| crystal | space group | system | method | calculated smallest direct gap [eV] |
|---|---|---|---|---|
| LiZnPS4 | I-4 | (100)-oriented surface, 8.6 Å thick film | HSE06@PBE | 3.954 |